Calculated properties

Within DFT (LDA), monoclinic ordered WS$_{1.25}$Se$_{0.75}$ [Pm] (Pm order with 18% unlike pairs) (remark: doubtful: it includes the strain energy of another functional's geometry) is found to have an energy relative to the Pm order with 25% unlike pairs of 3.305 meV/atom.